Calculated properties

Formula & Symmetry & Case & Functional & Remark & Result \\
\hline
MoGeO$_{2}$ & R-3m, No. 166 & - & rMS-RPBEl & - & mean carrier speed at the Fermi energy 6.306 10⁵ m/s \\
Sn$_{2}$CuIn & P4/mmm, No. 123 & - & WC & doubtful & mean carrier speed at the Fermi energy 10.56 10⁵ m/s \\
NbRuNiCu & Pmmm, No. 47 & - & WC & - & mean carrier speed at the Fermi energy 3.739 10⁵ m/s \\
ZnRh2In & Fm-3m & - & HISS & doubtful & mean carrier speed at the Fermi energy 9.484 10⁵ m/s \\
Pt$_{2}$GeSi & Cm, No. 8 & - & mBEEF & doubtful & mean carrier speed at the Fermi energy 10.91 10⁵ m/s \\
InAu$_{2}$Sb & Pmmm, No. 47 & - & DFT (PBEsol) & - & mean carrier speed at the Fermi energy 10.31 10⁵ m/s \\
Si$_{2}$GeGa & Cm, No. 8 & - & rMS-RPBEl & doubtful & mean carrier speed at the Fermi energy 8.801 10⁵ m/s \\
ScZrRuCu & F-43m, No. 216 & cell parameters taken from ScZrRuIr & hybrid DFT (HSE06) & doubtful & mean carrier speed at the Fermi energy 5.557 10⁵ m/s \\
AgNi$_{2}$Ga & P4/mmm, No. 123 & - & mBEEF & doubtful & mean carrier speed at the Fermi energy 3.281 10⁵ m/s \\
HfAuZnIn & F-43m, No. 216 & - & DFT (PBEsol) & doubtful & mean carrier speed at the Fermi energy 4.608 10⁵ m/s \\
CaCuB & P-6m2, No. 187 & - & DFT-LDA & doubtful & mean carrier speed at the Fermi energy 4.575 10⁵ m/s \\
YNiRh & P-6m2, No. 187 & - & DFT-LDA & - & mean carrier speed at the Fermi energy 1.721 10⁵ m/s \\
HfZr$_{2}$Pd & P4/mmm, No. 123 & - & BEEF-vdW & doubtful & mean carrier speed at the Fermi energy 3.035 10⁵ m/s \\
ScNb$_{2}$Si & P4/mmm, No. 123 & cell parameters taken from ScNb$_{2}$Al & DFT (r2SCAN) & doubtful & mean carrier speed at the Fermi energy 2.986 10⁵ m/s \\
Sc$_{2}$AuIn & P4/mmm, No. 123 & external pressure of 2 GPa & HISS & doubtful & mean carrier speed at the Fermi energy 6.925 10⁵ m/s \\
Pd$_{2}$AgSn & P4/mmm, No. 123 & cell parameters taken from Au$_{2}$AgSn & SCAN & doubtful & mean carrier speed at the Fermi energy 7.173 10⁵ m/s \\
Sn2AsSe & R-3m & on the lattice of Sn2AsTe & WC & doubtful & mean carrier speed at the Fermi energy 6.274 10⁵ m/s \\
Pt2CuAl & Pmmm & - & DFT (PBEsol) & doubtful & mean carrier speed at the Fermi energy 8.393 10⁵ m/s \\
LaCu & R-3m, No. 166 & - & MS1 & doubtful & mean carrier speed at the Fermi energy 2.707 10⁵ m/s \\
dhcp palladium & P6$_{3}$/mmc, No. 194 & - & DFT (r2SCAN) & - & mean carrier speed at the Fermi energy 2.388 10⁵ m/s; E − E$_{fcc}$ 14.95 meV/atom \\
Ti$_{2}$SiGe & P2/m, No. 10 & - & LDA (VWN) & doubtful & mean carrier speed at the Fermi energy 3.329 10⁵ m/s \\
SrCaF$_{2}$ & R-3m, No. 166 & - & DFT (PBEsol) & doubtful & mean carrier speed at the Fermi energy 2.722 10⁵ m/s \\
ScMgAu$_{2}$ & P4/mmm, No. 123 & - & r²SCAN+SOC & doubtful & mean carrier speed at the Fermi energy 6.558 10⁵ m/s \\
Ca$_{2}$AuPd & Fm-3m, No. 225 & - & WC & doubtful & mean carrier speed at the Fermi energy 6.879 10⁵ m/s \\